gas-phase ligand exchange Pt(MeCp)(CH3)3 + Zn(C2H5)2 → Pt(C2H5)(MeCp)(CH3)2 + Zn(C2H5)(CH3) by ωB97M-V//ωB97X-D3(BJ) (remark: not checked against measurements) -> Gibbs free energy of the products relative to the reactants at 100 °C and 1 bar -20.3 kJ mol⁻¹, Gibbs free energy of the products relative to the reactants at 200 °C and 1 bar -20.3 kJ mol⁻¹, Gibbs free energy of the products relative to the reactants at 300 °C and 1 bar -20.4 kJ mol⁻¹, Gibbs free energy of the products relative to the reactants at 400 °C and 1 bar -20.5 kJ mol⁻¹